DFT results

We ran r2SCAN and r2SCAN+rVV10 on KF·2H2O [Pmc2_1, orthorhombic] (remark: signs depend on the cell's orientation) and found that its electronic contribution to the electro-optic coefficient r23 is 0.03 pm/V, its electronic contribution to the electro-optic coefficient r42 is 0.03 pm/V, its electronic contribution to the electro-optic coefficient r33 is -0.25 pm/V, its electronic contribution to the electro-optic coefficient r51 is -0.14 pm/V and its electronic contribution to the electro-optic coefficient r13 is -0.14 pm/V. We ran r2SCAN on AlInP2 [I-42d, tetragonal] (remark: signs depend on the cell's orientation) and found that its electronic contribution to the electro-optic coefficient r63 is -2.00 pm/V and its electronic contribution to the electro-optic coefficient r41 is -2.06 pm/V. When ZnMg2P2 [P3m1, trigonal] is calculated with r2SCAN (remark: signs depend on the cell's orientation), the electronic contribution to the electro-optic coefficient r22 is -0.42 pm/V, the electronic contribution to the electro-optic coefficient r33 is -1.07 pm/V, the electronic contribution to the electro-optic coefficient r51 is -0.10 pm/V and the electronic contribution to the electro-optic coefficient r13 is -0.11 pm/V. When Zn2Si2SbAs3 [C2, monoclinic] is calculated with r2SCAN (remark: signs depend on the cell's orientation), the electronic contribution to the electro-optic coefficient r32 is 2.65 pm/V, the electronic contribution to the electro-optic coefficient r43 is 2.57 pm/V, the electronic contribution to the electro-optic coefficient r41 is 2.18 pm/V, the electronic contribution to the electro-optic coefficient r52 is 2.10 pm/V, the electronic contribution to the electro-optic coefficient r63 is 2.04 pm/V and the electronic contribution to the electro-optic coefficient r61 is -2.30 pm/V.